Computed values

r2SCAN+U run on BiCoSeO6 in P-31c finished: electron density of states mass = 2.9 m_e, effective density of conduction states at 300 K = 1.2e+20 per cm³, distance to the next conduction band = 0.45 eV, hole mass = 1.4 m_e, hole density of states mass = 1.9 m_e, effective density of valence states at 300 K = 6.6e+19 per cm³
DFT-r2SCAN run on Rb2SrAs2O7 in C2/c finished: electron density of states mass = 0.48 m_e, effective density of conduction states at 300 K = 8.3e+18 per cm³, distance to the next conduction band = 0.78 eV, hole mass = 4.7 m_e, hole density of states mass = 4.5 m_e, effective density of valence states at 300 K = 2.4e+20 per cm³
DFT-r2SCAN run on Li5AlS4 in Pmmn finished: electron density of states mass = 0.50 m_e, effective density of conduction states at 300 K = 8.9e+18 per cm³, distance to the next conduction band = 0.06 eV, hole mass = 1.5 m_e, hole density of states mass = 2.5 m_e, effective density of valence states at 300 K = 1e+20 per cm³
r2SCAN+U run on Sr2AlV11O22 in Amm2 finished: electron density of states mass = 5.9 m_e, effective density of conduction states at 300 K = 3.6e+20 per cm³, distance to the next conduction band of its spin = 0.03 eV, hole mass = 13 m_e, hole density of states mass = 9.5 m_e, effective density of valence states at 300 K = 7.3e+20 per cm³
DFT-r2SCAN run on NaAuF5 in P-1 finished: electron density of states mass = 13 m_e, effective density of conduction states at 300 K = 1.1e+21 per cm³, distance to the next conduction band = 0.05 eV, hole mass = 28 m_e, hole density of states mass = 22 m_e, effective density of valence states at 300 K = 2.6e+21 per cm³
DFT-r2SCAN run on Na2CuAlF7 in Imma finished: electron density of states mass = 7.3 m_e, effective density of conduction states at 300 K = 4.9e+20 per cm³, distance to the next conduction band of its spin = 0.00 eV, hole mass = 5.0 m_e, hole density of states mass = 7.3 m_e, effective density of valence states at 300 K = 5e+20 per cm³
DFT-r2SCAN run on LiAg3HfS4 in P-43m finished: electron density of states mass = 0.35 m_e, effective density of conduction states at 300 K = 5.1e+18 per cm³, distance to the next conduction band = 1.01 eV, hole mass = 0.87 m_e, hole density of states mass = 2.0 m_e, effective density of valence states at 300 K = 7.3e+19 per cm³
DFT-r2SCAN run on Ag2FeGeS4 in I-4 finished: electron density of states mass = 1.7 m_e, effective density of conduction states at 300 K = 5.6e+19 per cm³, distance to the next conduction band of its spin = 0.41 eV, hole mass = 2.9 m_e, hole density of states mass = 4.2 m_e, effective density of valence states at 300 K = 2.2e+20 per cm³
r2SCAN+rVV10 run on Rb2NdYS4 in P2/m finished: electron density of states mass = 1.2 m_e, effective density of conduction states at 300 K = 3.2e+19 per cm³, distance to the next conduction band = 0.01 eV, hole mass = 0.92 m_e, hole density of states mass = 1.8 m_e, effective density of valence states at 300 K = 5.8e+19 per cm³
r2SCAN+U run on CrVO3 in P1 finished: electron density of states mass = 8.8 m_e, effective density of conduction states at 300 K = 6.6e+20 per cm³, distance to the next conduction band of its spin = 0.14 eV, hole mass = 15 m_e, hole density of states mass = 11 m_e, effective density of valence states at 300 K = 8.9e+20 per cm³
DFT-r2SCAN run on Y(SeO3)F in P21/m finished: electron density of states mass = 2.2 m_e, effective density of conduction states at 300 K = 8.2e+19 per cm³, distance to the next conduction band = 1.02 eV, hole mass = 2.3 m_e, hole density of states mass = 4.6 m_e, effective density of valence states at 300 K = 2.5e+20 per cm³
r2SCAN+U run on CaMoO3 in C2/c finished: electron density of states mass = 5.6 m_e, effective density of conduction states at 300 K = 3.3e+20 per cm³, distance to the next conduction band of its spin = 0.01 eV, hole mass = 6.2 m_e, hole density of states mass = 10 m_e, effective density of valence states at 300 K = 8e+20 per cm³
r2SCAN+rVV10 run on C12H11BrN2O in P-1 finished: electron density of states mass = 2.3 m_e, effective density of conduction states at 300 K = 8.7e+19 per cm³, distance to the next conduction band = 0.37 eV, hole mass = 6.6 m_e, hole density of states mass = 7.6 m_e, effective density of valence states at 300 K = 5.3e+20 per cm³
r2SCAN+rVV10 run on Ba2PtSe in P4/mmm finished: electron density of states mass = 1.1 m_e, effective density of conduction states at 300 K = 3e+19 per cm³, distance to the next conduction band = 0.67 eV, hole mass = 0.41 m_e, hole density of states mass = 0.66 m_e, effective density of valence states at 300 K = 1.3e+19 per cm³
r2SCAN+rVV10 run on DyYGeCl2 in P3m1 finished: electron density of states mass = 1.0 m_e, effective density of conduction states at 300 K = 2.6e+19 per cm³, distance to the next conduction band = 2.37 eV, hole mass = 0.99 m_e, hole density of states mass = 2.4 m_e, effective density of valence states at 300 K = 9.1e+19 per cm³
r2SCAN+rVV10 run on BaGa2GeSe6 in P1 finished: electron density of states mass = 2.9 m_e, effective density of conduction states at 300 K = 1.2e+20 per cm³, distance to the next conduction band = 0.49 eV, hole mass = 1.1 m_e, hole density of states mass = 2.7 m_e, effective density of valence states at 300 K = 1.1e+20 per cm³
r2SCAN+rVV10 run on C9H10Cl2CuN2 in P-1 finished: electron density of states mass = 17 m_e, effective density of conduction states at 300 K = 1.8e+21 per cm³, distance to the next conduction band of its spin = 0.99 eV, hole mass = 33 m_e, hole density of states mass = 15 m_e, effective density of valence states at 300 K = 1.4e+21 per cm³
r2SCAN+rVV10 run on Rb5KCl6 in C2/m finished: electron density of states mass = 0.43 m_e, effective density of conduction states at 300 K = 7.1e+18 per cm³, distance to the next conduction band = 1.84 eV, hole mass = 3.9 m_e, hole density of states mass = 8.8 m_e, effective density of valence states at 300 K = 6.5e+20 per cm³
DFT-r2SCAN run on PrDyS3 in Pnma finished: electron density of states mass = 0.39 m_e, effective density of conduction states at 300 K = 6.2e+18 per cm³, distance to the next conduction band = 0.61 eV, hole mass = 0.97 m_e, hole density of states mass = 1.5 m_e, effective density of valence states at 300 K = 4.8e+19 per cm³
DFT-r2SCAN run on CaAl2F8 in C2/c finished: electron density of states mass = 0.59 m_e, effective density of conduction states at 300 K = 1.1e+19 per cm³, distance to the next conduction band = 1.49 eV, hole mass = 7.2 m_e, hole density of states mass = 6.9 m_e, effective density of valence states at 300 K = 4.5e+20 per cm³
DFT-r2SCAN run on Cs2ZnOs(CN)6 in Fm-3m finished: electron density of states mass = 10 m_e, effective density of conduction states at 300 K = 8.3e+20 per cm³, distance to the next conduction band = 0.00 eV, hole mass = 1.9 m_e, hole density of states mass = 9.2 m_e, effective density of valence states at 300 K = 7.1e+20 per cm³
DFT-r2SCAN run on LiTl4F5 in I4/m finished: electron density of states mass = 0.42 m_e, effective density of conduction states at 300 K = 6.9e+18 per cm³, distance to the next conduction band = 0.62 eV, hole mass = 1.2 m_e, hole density of states mass = 1.2 m_e, effective density of valence states at 300 K = 3.5e+19 per cm³
r2SCAN+rVV10 run on SrYb2SbBr3 in P4/mmm finished: electron density of states mass = 0.52 m_e, effective density of conduction states at 300 K = 9.4e+18 per cm³, distance to the next conduction band = 0.00 eV, hole mass = 5.1 m_e, hole density of states mass = 5.4 m_e, effective density of valence states at 300 K = 3.1e+20 per cm³
DFT-r2SCAN run on RbGa2P5O16 in Pc finished: electron density of states mass = 0.52 m_e, effective density of conduction states at 300 K = 9.4e+18 per cm³, distance to the next conduction band = 1.18 eV, hole mass = 12 m_e, hole density of states mass = 8.5 m_e, effective density of valence states at 300 K = 6.3e+20 per cm³